DFT results

compound & space group & case & method & remark & result \\
\hline
NpNbO6 & R-3 & - & r²SCAN & - & formation energy -2.63 eV atom⁻¹ \\
BeAlAsTe & No. 25 & - & DD-r²SCANH with spin-orbit coupling & - & excess of the smallest direct bandgap over the fundamental bandgap at the DD-r2SCANH level 0.49 eV \\
Mg4RhCu & P4/mcc & spin-orbit: if heavy & phonons alone in r²SCAN, at 300 K & - & r2SCAN electron-phonon resistivity at 300 K, SOC-corrected where applicable 13.81 uOhm cm; r2SCAN electron mean free path at 300 K, including any spin-orbit correction 14.4 nm \\
Hf2Zr2C3Cl2 & P-3m1 & - & r²SCAN+D4 & - & ρ_calc 7.59 g/cm3; E_compound − E_competing phases 23 meV/atom; electronic density of states at the Fermi level N(E_F) 0.16 per eV per atom \\
MgTi₁₀WO₂₄ & No. 71 & gap: HSE06, wavelength: 223, period: 90, width: 27, height: 135 & r²SCAN with the gap of HSE06, with independent particles & - & 223 nm refractive index (RI) of the film 2.68; film k at 223 nm 1.66 \\
Si₄BC₄P(011̄5) surface & No. 160 & - & r²SCAN & may be polar & γ_surf 3.48 J/m^2 \\
TlCuO & C2/c & temperature: 300 & r²SCAN+U & - & phonon thermal conductivity κ_ph in the direction where it is highest, from the Boltzmann equation with r2SCAN+U at 300 K 0.62 W/m-K; r2SCAN+U BTE mean phonon thermal conductivity at 300 K neglecting phonon-isotope scattering 0.52 W/m-K; relative weight of four-phonon processes in the scattering of heat-conducting phonons at 300 K (r2SCAN+U Boltzmann transport) 24.0 %; phonon mean free path at 50% cumulative lattice thermal conductivity at 300 K (BTE, r2SCAN+U) 6.0 nm; a-axis lattice thermal conductivity κ_lat at 300 K (r2SCAN+U, phonon BTE) 0.45 W/m-K; b-axis lattice thermal conductivity κ_l at T = 300 K from Boltzmann transport theory at the r²SCAN+U level 0.62 W/m-K \\
Ti₃Se & No. 82 & - & GGA-PBEsol & - & ρ_calc 5.86 g/cm3; E_compound − E_competing phases -16 meV/atom; electronic density of states at the Fermi level N(E_F) 0.86 per eV per atom \\
Na₂Zn₄W₄SiO₁₆F₆ & No. 12 & - & r²SCANh & - & cell volume per atom 11.3 Å³ per atom \\
MgTaVIr₃Sb₃ & No. 8 & - & r²SCAN & - & ρ_calc 11.37 g/cm3; E_compound − E_competing phases 4 meV/atom; cohesive energy of the solid 5.41 eV atom⁻¹ \\
Pb₄Zr₃TiO₁₂ & No. 6 & gap: HSE06, wavelength: 589, thickness: 500 & r²SCAN with independent particles and HSE06's gap & - & difference in optical absorption threshold between polarizations 0.04 eV; α at λ = 589 nm 0.00 per μm; photovoltaic efficiency limit for an absorber thickness of 500 nm 0.0 %; IPA optical dielectric constant 5.39; Abbe number 22.1 \\
Sr₂CaAlO₄F & No. 69 & - & HSE06 & - & calculated E_g^dir 6.49 eV \\
NbSiSb & P4/nmm & - & r²SCAN & - & elastic modulus 256 GPa \\
Sr3PbO4 & I-43m & (210) surface & r²SCAN & - & γ_surf 0.74 J/m^2 \\
HgAl₂SiAs₄ & No. 121 & temperature: 300, grain: 50 & Boltzmann equation in r²SCAN+rVV10 & - & κ_l,avg (300 K, phonon BTE, r2SCAN) 7.80 W/m-K; lowest directional κ_L at 300 K (r2SCAN, phonon BTE) 7.23 W/m-K; r2SCAN Boltzmann-transport lattice thermal conductivity anisotropy (highest/lowest direction) at 300 K 1.12; ⟨Γ/ω⟩ (phonon BTE, r2SCAN, 300 K) 0.74 %; relative coherence contribution to the lattice thermal conductivity at 300 K (BTE, r2SCAN) 0.98 %; orientationally averaged lattice contribution to the thermal conductivity for a crystallite size of 50 nm at 300 K (vdW-corrected r2SCAN) 3.1 W/m-K \\
RhMoO4 & Cmmm & - & r²SCAN+U & - & cell volume per atom 10.9 Å³ per atom \\